Simulation summary

AuBr6CuRb2 [I4/mmm] / r2SCAN+rVV10 / rubidium phonon band centre: 48 cm^-1 / copper phonon band centre: 122 cm^-1 / gold phonon band centre: 107 cm^-1 / bromine phonon band centre: 94 cm^-1
Bi2ClErO4 [P4/mmm], hole transport / HSE06 / Seebeck coefficient S at T = 600 K and doping concentration 1e+18 cm⁻³: 664 μV K⁻¹ / Seebeck coefficient S at T = 600 K and doping concentration 1e+19 cm⁻³: 466 μV K⁻¹ / Seebeck coefficient S at T = 600 K and doping concentration 1e+20 cm⁻³: 274 μV K⁻¹ / Seebeck coefficient S at T = 600 K and doping concentration 1e+21 cm⁻³: 123 μV K⁻¹
Cs2SeCl6 (cesium hexachloroselenate) [Fm-3m] / r2SCAN and r2SCAN+rVV10 / largest ωLO among the polar modes: 309 cm^-1
MgMo3S4 [P-1], hole transport / HSE06+SOC / peak thermoelectric power factor per relaxation time at 300 K: 12 ×10¹⁰ W/(m K² s) / peak thermoelectric power factor per relaxation time at 600 K: 19 ×10¹⁰ W/(m K² s) / peak thermoelectric power factor per relaxation time at 900 K: 23 ×10¹⁰ W/(m K² s)